crystal  symmetry  functional  atomic volume [Å^3/atom]
Ir$_5$RhTi$_2$  No. 55  DFT-r2SCAN  14.2
W$_{14}$TaHf  No. 65  DFT-r2SCAN  16.2
AlNiTlF$_6$  No. 149  r²SCAN+U  15.4
HfCr$_2$RbO$_8$  No. 12  r²SCAN+U  17.5
Au$_2$Cu$_3$Pd$_4$  No. 12  DFT-r2SCAN  14.4
Li2PdI6O18  P3  DFT-r2SCAN  14.5
CsTl2AcCl6  R3  r²SCAN+rVV10  36.5
RhLi$_5$O$_5$  No. 12  DFT-r2SCAN  9.2